Compound; Case; Functional; Remark; +1/0 CTL with respect to the VBM of Si [eV]; EC − Et (+1/0, Si) [eV]; (+1/0) charge transition level above the VBM of amorphous SiO2 [eV]; E_CBM(a-SiO2) − ε(+1/0) [eV]
near-interface Si dangling bond with three O neighbours in SiO2/Si(111) (model 2); distance from interface 1 into the amorphous SiO2: 1.2 Å; HSE06; "one site in one model; this method missed its lab check"; 0.28; 0.85; 4.05; 3.42